The recoil ejection of F from the surface of H-terminated Si0.5Ge0.5(100)-(2×1) (one H per dimer atom) after addition of 3.3 HF per nm² (kick along the outward normal to the F atom, which has 1 F-Si bond to the surface and is outermost, 1.22 nm² cell at 0 K, one trajectory after a recoil of 8.195 eV) was studied in r2SCAN molecular dynamics, where its atomic-sphere magnetic moment of the F at t = 6.14 fs equals 0.00 μB, its atomic-sphere magnetic moment of the F at t = 13.36 fs equals 0.00 μB, its atomic-sphere magnetic moment of the F at t = 22.06 fs equals 0.00 μB, its atomic-sphere magnetic moment of the F at t = 31.06 fs equals 0.38 μB, its atomic-sphere magnetic moment of the F at t = 44.56 fs equals 0.48 μB and its atomic-sphere magnetic moment of the F at t = 59.56 fs equals 0.53 μB.